RPBE ΔSCF on r2SCAN+rVV10 geometries run on bare Pt(111), W atom (in C4O4W; bonded to 4 C, and to 4 Pt of the surface) of the adsorbed product of the step W(CO)5* → W(CO)4* + CO* (earlier: W(CO)6 dissociates at its bond to CO), coverage 0.94 per nm² (remark: its lab check passed, but had no case like this; the program warned about the relaxation's electronic state; its calibration, in a metal, may not carry over; the product may have lower forms; less sure for a transition metal in a compound) finished: W 4f7/2 core-level binding energy relative to EF (calibrated against one experimental peak) = 31.05 eV
r2SCAN with HSE06 band edges run on YAl3N4 (Cm), Ce on Al's site, an ordered alloy, on the 2a site with 4 N neighbours at a mean 1.96 Å, in the growth that favours it most, with chemical potentials relative to the elements of -2.37 eV for Ce and -2.23 eV for Al (remark: the host itself is unstable; the chemical potentials are unsure; not converged with the cell's size; the defect may not keep this charge in a larger cell; not checked against measurements) finished: energy of formation for net charge -2 with the electron chemical potential at the VBM = 8.54 eV
DFT (r2SCAN) run on amorphous gallium-zinc oxide (1:1 Ga:Zn), Zn atom (bonded to 4 O; 3.93 Å from the defect) at an O vacancy holding one H (charge +1; as H on metal; the missing O was bonded to 1 Ga and 2 Zn; nearest metals Zn at 1.6 Å, Zn at 1.9 Å, Ga at 2.8 Å, Ga at 3.2 Å and Ga at 3.4 Å) (remark: not checked against measurements; a learned potential made the glass; includes a lasting rearrangement of the glass; without the cell's charged background, about 0.2 eV higher per unit of positive charge; with the core hole its sign may differ) finished: initial-state contribution to the Zn 1s binding energy shift from the average over Zn atoms in the defect-free film = 0.48 eV, Zn 1s binding energy shift in the initial-state approximation, relative to the same atom without the defect = -0.01 eV
harmonic transition-state theory on optB88-vdW//rev-vdW-DF2 run on Si3H8(a) → SiH3SiHSiH3(a) + H(a) on Si-terminated NbSi2(10-12) predosed to a coverage of 9.1 Cl atoms/nm², 1.53 nm² of surface per periodic cell (remark: the same calculation in rev-vdW-DF2 missed its lab check on clean surfaces' barriers; the surface itself rearranges; the layer rearranges into a lower form than its reference; the layer rearranges into a higher form than its reference, and a lower one may exist; the layer has a lower arrangement that the search missed; the barrier may be too high, as the path starts above the reactants' lowest state; the search may have missed a lower arrangement of the layer; may include a further rebuilding of the surface) finished: log10 of the site-normalized backward rate constant in s⁻¹ at unit coverages, 300 °C = -5.6
r2SCAN+rVV10 on r2SCAN geometries run on single Sr impurity in hydrogenated a-SiC with 42% H, total cell charge 0, mean over cells of the lowest-energy site (remark: not checked against measurements; the glass is a bond-switching model) finished: incorporation energy with respect to bulk Sr = -0.63 eV, dissolution energy with respect to a free Sr atom = -2.61 eV
rev-vdW-DF2//r2SCAN+rVV10 run on (-111)-oriented HfF4 surface, reaction Hf* + 4 F* + 4 Zn(C2H5)2(g) → Hf vacancy + Hf(C2H5)4(g) + 4 ZnF(C2H5)(g) at a top Hf atom (originally bonded to 6 F), simulation cell with a 1.78 nm² cross-section parallel to the surface (remark: r2SCAN+rVV10 missed its lab check on which materials etch) finished: overall reaction energy per removed atom = 7.17 eV
r2SCAN+rVV10//rev-vdW-DF2 run on reaction SiH3OC(CH3)(CHC(CH3)(O))* ⟶ acac* + SiH3* on a NiSi(010) slab terminated by Ni and Si (cell axes ordered b < a < c), acac: acetylacetonate (remark: not checked against measurements; a lower, chelated state may have been missed; a pose with a barely broken bond is lower) finished: ΔE_rxn (species adsorbed separately) = -0.42 eV
DFT (r2SCAN) run on W-doped MgZnO2 (Pmc2₁), 6.25% W_Mg, 1.3×10²¹ cm⁻³, ordered alloy, neutral dopant supercell, cell not relaxed after doping (undoped r2SCAN lattice), m site, no spin-orbit (remark: not checked against measurements; another form is close in energy, and other methods may prefer it) finished: calculated ε̄_d(maj) − EV of the in-gap W d level, majority spin = 2.48 eV, calculated bottom of the majority-spin W d level in the gap, above the valence band edge = 2.21 eV, calculated top of the majority-spin W d level in the gap above the valence band edge = 2.66 eV, occupation of the in-gap W d level in the majority-spin channel = 100 %, W weight of the majority-spin W d level in the band gap = 65 %